Calculated properties

* low-density a-InGaZnO4 (ρ = 4.75 g/cm³), O atom (bonded to 2 In and 2 Zn; 2.62 Å from the defect) at an O vacancy (charge 0; the missing O was bonded to 2 In and 1 Ga; nearest metals Ga at 1.4 Å, In at 1.7 Å, In at 2.3 Å, Ga at 3.3 Å and Zn at 3.8 Å): LAK on r²SCAN geometries (remark: such values missed their lab check; a learned potential made the glass; the sign means little, as η is near 1) ¹⁷O quadrupole coupling C_Q (eQV_zz/h) -2.67 MHz